DFT results

the aqueous conversion of [Zr(C2H4NO2)(OH)3(H2O)] (distorted octahedral, singlet, ligand bound by 1 amine N and 1 carboxyl O) to [Zr(C2H4NO2)(OH)3(H2O)2] (capped octahedral, singlet, ligand bound by 1 amine N and 1 carboxyl O) (balanced by liquid water; ligand, in any protonation state: glycinate) was studied in r2SCAN-D4/SMD//B3LYP-D4 with no outer waters (remark: not checked against measurements), where its standard Gibbs energy change at 25 °C equals 11.1 kJ mol⁻¹. Within LAK on r2SCAN geometries, an O atom (bonded to 1 Ga and 3 Zn; 3.90 Å from the defect) at interstitial H (charge -1; as H on metal; nearest metals Zn at 1.6 Å, Zn at 1.8 Å, Ga at 2.8 Å, Ga at 2.9 Å and Ga at 3.1 Å) in amorphous Ga-Zn-O with Ga:Zn = 1:2 (remark: such values missed their lab check; a learned potential made the glass; usually not the lowest form at this charge) is found to have a ¹⁷O C_Q of -2.54 MHz. The reaction [C4H10O3P]H* + Hf(OtBu)4 → [C4H10O3P]Hf(OtBu)3* + tBuOH (Hf(OtBu)4 = tetrakis(tert-butoxo)hafnium) at a full inhibitor layer of butylphosphonic acid (bound by BuPO3H2 → PC4H10O3* + ½ H2; 5.4 per nm²), less one molecule per cell, on clean W(110) (surface cell area 1.48 nm², p = 10 Pa) was studied in transition-state theory on optB88-vdW//r2SCAN+rVV10 (remark: not checked against measurements; a product has no bond to the surface, and might desorb; the reference layer relaxed to a lower form; with estimated vibrations), where its Arrhenius activation energy of the gaseous product's desorption step, 250 °C equals 1.01 eV and its log10 k in s⁻¹ for the product desorption step at 250 °C equals 6.7. Within r2SCAN-D4//ωB97X-D3(BJ), the gas-phase dissociative electron attachment e⁻ + GeH3(SiMe3) → GeH3 + SiMe3⁻ (remark: not checked against measurements) is found to have a thermochemical reaction threshold ΔE(0 K) of 2.37 eV. An ordered monolayer of the carboxylic acid C3H6O2 (R-COOH → RCOO* + H*, R = ethyl, H* on a surface anion) on clean (001) surface of monoclinic HfO2 was studied in rev-vdW-DF2 (remark: not checked against measurements; a small difference, which magnifies errors; at one density or more, includes a rearrangement of the surface), where its ΔE_rxn per additional molecule for a coverage change from 2.53 to 3.79 nm⁻² (exothermic if negative) equals -1.8 eV. Within RPBE on r2SCAN+rVV10 geometries, Mo adatom on freestanding h-BN (monolayer) with a four-atom pore, made by removing one N and its three neighbours, with all 6 rim atoms replaced by O (remark: the same calculation in r2SCAN+rVV10 missed its lab check) is found to have a binding energy at the global-minimum site with respect to the free atom, positive if bound of -0.19 eV and a most favourable site energy, adatom on the perfect sheet taken as zero of 0.06 eV. Within r²SCAN, the complex formed by a B substitutional on Si and a P substitutional on Si (BSi–PSi) in 4H-SiC (4H polytype, charge 0, on the Si site with 4 C at 1.89 to 1.90 Å and the Si site with 4 C at 1.88 to 1.89 Å, atom: C with 1 P at 1.82 Å, 1 B at 1.84 Å and 2 Si at 1.91 Å, 1.8 Å from the defect) is found to have a net Bader charge on C in the ground state of -2.28 e and a defect-induced change in the Bader charge on carbon of 0.45 e. B on Si's site next to interstitial Na in alpha-quartz SiO2 (space group P3221) (charge +1, C1 symmetry, local vibrational mode: the 4th highest of 4, in a phonon gap) was studied in r²SCAN (remark: its lab check passed, but had no case like this; may lie within the host's longitudinal optical band), where its isotopic shift Δν in the harmonic approximation (¹⁰B relative to ¹¹B at the B atom of the defect) equals 6.7 cm^-1. Ti(cyclo[CCHCHCHCH]) adsorbed on Si/Ti-terminated C54-TiSi2(131) (axes a < b < c) was studied in rev-vdW-DF2, where its q_Bader(ads) equals -0.33 e, its work function change upon adsorption at one adsorbate per 1.11 nm² equals -0.50 eV and its maximum harmonic vibrational wavenumber of the adsorbate equals 3133 cm^-1. Within HSE06, an O vacancy near the interface of SiO2 on Si3N4 (4.1 Å into the amorphous SiO2 from interface 2, at a site bonded to 2 Si) (remark: one site in one model; not converged with the cell's size; this method missed its lab check) is found to have a spacing of the (q/q−1) and (q+1/q) charge transition levels, U_eff = ε(q/q−1) − ε(q+1/q), at q = +1 of 0.54 eV and a spacing of the (q/q−1) and (q+1/q) charge transition levels, U_eff = ε(q/q−1) − ε(q+1/q), at q = 0 of -0.10 eV. the F⁻ + SiF3⁺ ion-pair channel of gas-phase SiF4 under electron impact was studied in CCSD(T)//ωB97X-D3(BJ) (remark: not checked against measurements), where its thermochemical reaction threshold ΔE(0 K) equals 12.82 eV. Within RPBE, diffusion of the Al self-interstitial along the coincidence interface of RhAl(110) with O-terminated α-quartz SiO2(0001) (matched at 10:6 surface cells, rotated by 0°, SiO2 strained by 0.9% and -1.1%) (remark: the same calculation in r2SCAN missed its lab check; an idealized interface) is found to have a defect segregation energy, E_seg, from the RhAl bulk to the boundary (negative for attraction) of -9.16 eV. An In atom (bonded to 5 O; 3.88 Å from the defect) at an O vacancy holding one H (charge +1; as H on metal; the missing O was bonded to 1 In, 1 Ga and 1 Zn; nearest metals Ga at 1.7 Å, Zn at 1.9 Å, In at 2.9 Å, Zn at 3.5 Å and Ga at 3.5 Å) in a-In–Ga–Zn–O with cation ratio In:Ga:Zn = 1:2:1 was studied in LAK on r2SCAN geometries (remark: such values missed their lab check, which had only other elements; a learned potential made the glass; includes a lasting rearrangement of the glass), where its ¹¹⁵In quadrupole coupling C_Q (eQV_zz/h) equals 224 MHz. An In atom (bonded to 5 O; 3.69 Å from the defect) at an O vacancy holding one H (charge +1; as H on metal; the missing O was bonded to 2 In and 2 Ga; nearest metals Ga at 2.0 Å, In at 2.1 Å, Ga at 2.3 Å, In at 2.7 Å and Ga at 3.3 Å) in amorphous In-Ga oxide (In:Ga = 3:1) was studied in r²SCAN (remark: such values missed their lab check, which had only other elements; a learned potential made the glass; the sign means little, as η is near 1), where its ¹¹⁵In quadrupole coupling C_Q (eQV_zz/h) equals 213 MHz and its η (EFG) equals 0.99. Within r2SCAN+rVV10, the reaction Al-O + NH3 → Al-NH2 + H-O of one molecule with one Al-O bond in amorphous Zr2Al2O7 network (at one 1.96 Å bond picked as typical, with the attacked Al bonded to 5 O, and the leaving O to 1 Al and 2 Zr at angles of 102° and 139° to the bond, with the molecule beside it, before it reacts) (remark: a learned potential made the glass; other bonds change too) is found to have a Bader atomic charge Q of the attacked aluminum centre of 2.51 e, a net Bader charge on the departing O of -1.37 e, a net atomic charge of the molecule's N from Bader analysis of -1.54 e and a Bader effective charge of the H atom that undergoes transfer of 0.46 e. Within GGA-PBEsol, Cu diffusion along the (21-31) twin boundary in hcp Ru (remark: the same calculation in r2SCAN missed its lab check) is found to have an energy barrier for migration along [-12-1-3] of the pair formed by Cu on a Ru site and a Ru vacancy of 1.79 eV, a migration barrier of the pair of substitutional Cu and a vacancy on Ru sites (in the plane, perpendicular to [-12-1-3]) of 1.79 eV, an E_m(Cu_i) along [-12-1-3], interstitial or interstitialcy of 1.43 eV and a migration barrier of the Cu interstitial or interstitialcy (in the plane, perpendicular to [-12-1-3]) of 1.98 eV. a rutile TiO2/GeO2 (100) superlattice (P2/m phase, 5/1 cation-layer periodicity, no external stress) was studied in HSE06 on r2SCAN+rVV10 geometries (remark: not checked against measurements), where its theoretical electronic band gap equals 3.30 eV. the gas-phase reaction ReO3(OiPr) → ReO3(OH) + propene was studied in transition-state theory on PBE0-D3(BJ) (remark: not checked against measurements), where its decadic logarithm of k∞ in s⁻¹ at a temperature of 200 °C equals -6.2, its decadic logarithm of k∞ in s⁻¹ at a temperature of 300 °C equals -2.6 and its decadic logarithm of k∞ in s⁻¹ at a temperature of 400 °C equals -0.2. Within RPBE//rev-vdW-DF2, CH3CHC* → CH2CHC* + H* on Ir(211) is found to have an activation energy from the adsorbed reactant of 0.78 eV. Within ωB97X-D3(BJ), gaseous Si(GeH3)Cl3⁺ (doublet, cation of: trichloro(germyl)silane) is found to have a Si-Ge internuclear distance of 2.658 Å, a distance from central Si to ligand Cl of 1.982 Å, a smallest ∠(Cl–Si–Cl) of 116 °, a widest angle at silicon between two Si–Cl bonds of 117 ° and a bond angle ∠(Cl–Si–Ge) of 101 °. Within HSE06 on r2SCAN geometries, an O atom (bonded to 3 In at 2.05 to 2.17 Å) in non-crystalline InGaZnO4 formed by cooling at 3 kelvin per picosecond (sample 1, generated by quenching, no defect introduced) (remark: such values missed their lab check; a learned potential made the glass) is found to have a ¹⁷O C_Q of 5.03 MHz. Within optB88-vdW//r2SCAN+rVV10, the reaction C5H7O2* + NH3 → Hacac + NH2* at a full inhibitor layer of acetylacetone (enol) (bound by Hacac → C5H7O2* + ½ H2; 2.7 per nm²) on clean Cu(111) (supercell area of 1.48 nm²) (remark: r2SCAN+rVV10 missed its lab check on layers' densities and losses; other bonds change too) is found to have an energy of the transition state with respect to the separated reactants of 0.30 eV, a reaction energy with the products still adsorbed, referenced to the separated reactants of 0.15 eV, an E(separated products) − E(separated reactants) of 0.83 eV and an energy cost of desorbing the volatile by-product of 0.68 eV. CH3* + SiH3* formation from SiH3CH3* on the (210) plane of TiSi with a terminating Si layer (unit cell edges b < c < a) was studied in rev-vdW-DF2, where its TS C···Si distance (bond cleavage) equals 2.27 Å, its ν_imag of the transition state (magnitude, slab frozen) equals 111 cm^-1, its net Bader charge of the adsorbate at the transition state equals -0.67 e and its ZPVE correction to the forward barrier height equals -0.06 eV. Within LDA, rutile TiO2 with 2 Ti replaced by Sc and 1 oxygen vacancy in a supercell of 8 formula units (fully strained single-domain (101) epilayer on RuO2, lowest-energy configuration sampled, SG P1, axes as in ideal rutile, at 0 K and constant strain) (remark: the same calculation in r2SCAN+rVV10 missed its lab check; r2SCAN+rVV10 missed a lab check of how strain shifts anatase's soft mode; undoped rutile TiO2 comes out much too soft) is found to have an out-of-plane induced polarization at 1 MV/cm (softer sense) of 3.71 μC cm⁻² and a volumetric energy storage density (ESD) at 1 MV/cm across the film thickness in the softer bias polarity of 1.86 J/cm³.